## bare m-HfO2(001) surface, surface Hf atom (bonded to 5 O, and to O of the adsorbate; 0.7 Å below the adsorbate-free surface's top heavy atom) beside reacted MoO2Cl2 (split into ClMoO2 (on Hf and O) and Cl (on Hf)), θ = 0.95 nm⁻²
HSE06 ΔSCF on r2SCAN+rVV10 geometries results
remark: its lab check passed, but had no case like this; the surface is metastable, as it has a lower form; other products may be lower; less sure for a transition metal in a compound
ΔBE(Hf 4f7/2) vs. the substrate peak: -0.13 eV

## α-cristobalite SiO2(101) surface with 4.9 single silanol groups per nm², Hf atom (in C12H30HfN3; bonded to 3 N, and to 2 O of the surface) of the adsorbed product of the step O-H* + Hf(NEt2)4 → O-Hf(NEt2)3* + HNEt2, θ = 0.61 nm⁻²
r2SCAN ΔSCF on r2SCAN+rVV10 geometries results
remark: not checked against measurements; the product may have lower forms; less sure for a transition metal in a compound
core-level Hf 4f7/2 binding-energy shift (relative to Hf bonded to 4 N in gaseous Hf(NEt2)4): 0.82 eV
initial-state part of the Hf 4f7/2 shift (relative to Hf bonded to 4 N in gaseous Hf(NEt2)4): 1.23 eV
final-state (screening) part of the Hf 4f7/2 shift (relative to Hf bonded to 4 N in gaseous Hf(NEt2)4): -0.41 eV